Ti5TaIr2 in P-4m2, V_Ti^0 (site 2 of 2), 32-atom cell, from the pure elements by optPBE-vdW (remark: doubtful: it includes the strain energy of another functional's geometry) -> ΔE_f 2.3 eV
Lu2Si2O7 in P41212, neutral O vacancy (site 2 of 4), 44-atom cell, from the pure elements by rSCAN (remark: doubtful: it includes the strain energy of another functional's geometry) -> ΔE_f 6.7 eV
Cs2TlTiCl6 in R-3, neutral Cl vacancy, 30-atom cell, from the pure elements by PET-OMat-S (machine-learned potential) -> ΔE_f 2.9 eV
Y3Zn2Ga in P-3m1, V_Ga^0, 36-atom cell, from the pure elements by DFT (PBEsol) -> ΔE_f 2.1 eV
V3Cr5 in P4/mmm, O_i^0, 32-atom cell, Cr-rich by r²SCAN+rVV10 -> ΔE_f -1.4 eV
La3IrIn3Sn2 in P31m, V_In^0, 27-atom cell, from the pure elements by DFT (PBEsol) -> ΔE_f 1.6 eV
CuGaSi2O6 in R3, neutral Ga-on-Cu antisite, 40-atom cell, from the pure elements by hybrid DFT (HSE06) (remark: doubtful: it includes the strain energy of another functional's geometry) -> ΔE_f 2.4 eV
Ca2ScPt7P3 in I-4m2, neutral P vacancy (4-fold site), 26-atom cell, from the pure elements by OFR2 (remark: doubtful: it includes the strain energy of another functional's geometry) -> ΔE_f 3.4 eV
Y8IrZn2 in P-1, Ir_i^0, 33-atom cell, from the pure elements by PET-OMat-S (machine-learned potential) -> ΔE_f -1.4 eV
Ca5Ga2Al in Fmmm, neutral Ca vacancy (14-fold site), 32-atom cell, from the pure elements by hybrid DFT (HSE06) (remark: doubtful: it includes the strain energy of another functional's geometry) -> ΔE_f 1.4 eV
AuCu7 in Fm-3m, V_Au^0, 32-atom cell, Cu-rich by DFT (r2SCAN) -> ΔE_f 1.4 eV
Ga6NAs4Sb in Cm, neutral As vacancy (site 4 of 4), 36-atom cell, from the pure elements by r²SCAN+SOC (remark: doubtful: it includes the strain energy of another functional's geometry) -> ΔE_f 2.7 eV
CsO4Br in I4_1/amd, V_Br^0, 24-atom cell, from the pure elements by PBEsol+D3(BJ) (remark: doubtful: the cell isn't fully relaxed) -> ΔE_f 0.1 eV
Zr2TiVS8 in P-3m1, Vac_S^0 (site 1 of 4), 36-atom cell, from the pure elements by rVV10 -> ΔE_f 1.8 eV
HgTeSe2 in C2/m, neutral Te-on-Hg antisite, 36-atom cell, from the pure elements by MS0 (remark: doubtful: it includes the strain energy of another functional's geometry) -> ΔE_f 1.2 eV
Rb2Mo3As3 in P-6m2, Mo_As^0 (site 1 of 2), 32-atom cell, from the pure elements by DFT (r2SCAN) -> ΔE_f 4.2 eV
ordered AlP0.25As0.25Sb0.5 in I-4, V_As^0, 40-atom cell, from the pure elements by DFT-LDA (remark: doubtful: it includes the strain energy of another functional's geometry) -> ΔE_f 4.0 eV
Ag2CuSiS4 in I-4, V_Ag^0 (site 1 of 2), 32-atom cell, from the pure elements by DFT (PBEsol) -> ΔE_f 1.0 eV
Li2TiF6 in P-31m, V_Li^0, 27-atom cell, from the pure elements by DFT-LDA (remark: doubtful: it includes the strain energy of another functional's geometry) -> ΔE_f 7.5 eV
Pd7GaAs2 in I4/mmm, Pd_i^0, 30-atom cell, from the pure elements by PET-OMat-S (machine-learned potential) -> ΔE_f 0.3 eV
KBe4As3 in P4/mmm, neutral Be vacancy, 32-atom cell, from the pure elements by revTPSS (remark: doubtful: it includes the strain energy of another functional's geometry) -> ΔE_f 0.8 eV
CaLa2Pt2 in P4/mbm, V_La^0, 30-atom cell, from the pure elements by OFR2 (remark: doubtful: it includes the strain energy of another functional's geometry) -> ΔE_f 2.7 eV
Al2SnO5 in Cmcm, neutral Al vacancy, 48-atom cell, from the pure elements by SevenNet-0 (machine-learned potential) -> ΔE_f 10.7 eV
Ba3Sc2NbO9 in P-3m1, neutral Nb-on-Sc antisite, 30-atom cell, from the pure elements by DFT (PBEsol) -> ΔE_f -2.9 eV
ordered Cd0.5Hg0.5S0.25Te0.75 in Pmm2, V_Te^0 (site 2 of 3), 32-atom cell, from the pure elements by MACE-MPA-0 (machine-learned potential) -> ΔE_f 1.7 eV
YCu3O4 in Pm-3n, V_O^0, 32-atom cell, from the pure elements by DFT (r2SCAN) -> ΔE_f 2.7 eV
InGa5AlSb7 in Cm, Al_i^0, 28-atom cell, from the pure elements by DFT (PBEsol) (remark: doubtful) -> ΔE_f 1.8 eV
RhCoZnGa in F-43m, V_Ga^0, 32-atom cell, from the pure elements by PET-OMat-S (machine-learned potential) -> ΔE_f 3.1 eV
Sc2Ir5B2Si in P4/mbm, neutral B vacancy, 40-atom cell, from the pure elements by DFT (PBEsol) -> ΔE_f 0.9 eV
Co5Se8 in I-4m2, V_Se^0 (3-fold site), 26-atom cell, Co-rich by DFT (r2SCAN) -> ΔE_f 1.6 eV
CaCu2Al2 in I4/mmm, V_Al^0 (4-fold site), 30-atom cell, from the pure elements by DFT (r2SCAN) -> ΔE_f 1.8 eV
ordered Hg0.25Zn0.75Se0.25Te0.75 in Amm2, V_Te^0 (next to 1 Hg and 3 Zn), 32-atom cell, from the pure elements by PET-MAD-S 1.6 (machine-learned potential) -> ΔE_f 1.9 eV